{"formula": "hydroxylated monoclinic HfO2(001), with 7.6 bridging OH per nm²", "case": "N atom (in C4H12HfN2; bonded to 2 C and Hf) of the adsorbed product of the step O-H* + O-Hf(NMe2)3* → (O)2Hf(NMe2)2* + HNMe2 (earlier: Hf(NMe2)4 binds at O-H and loses NMe2 as HNMe2), coverage 0.95 per nm²", "xc": "HSE06 ΔSCF on r2SCAN+rVV10 geometries", "remark": "not checked against measurements; the product may have lower forms", "N 1s XPS chemical shift vs. N bonded to 2 C and one Hf in gaseous tetrakis(dimethylamido)hafnium [eV]": -0.04}
{"formula": "hexagonal GaN", "case": "Ga-In pair (Ga(i)–In(Ga)), charge +3, atom: N with 3 Ga at 1.92 to 1.94 Å and 1 In at 2.10 Å, 2.1 Å from the defect", "xc": "PBEsol ΔSCF on r2SCAN geometries", "remark": "such values missed their lab check", "binding-energy shift of the N 1s photoemission peak from its position in the defect-free material [eV]": 0.81}
{"formula": "Si(100)-(2×1) slab with one OH at the same end of every dimer in a row and one H at the opposite end", "case": "N atom (in C3HCoNO4; bonded to H, O and Co, and to Si of the surface) of reacted Co(CO)3(NO) (turned into C3HCoNO4 (with H from the slab, on Si)), coverage = 0.85/nm2", "xc": "r2SCAN ΔSCF on r2SCAN+rVV10 geometries", "remark": "not checked against measurements; the surface is metastable, as it has a lower form; other products may be lower; less sure, as electrons probably drifted into a level that the hole pulls down", "ΔBE(N 1s) vs. N bonded to O and Co in Co(CO)3(NO)(g) [eV]": -3.90, "N 1s final-state shift referenced to the N bonded to Co and O in Co(CO)3(NO)(g) [eV]": -1.47}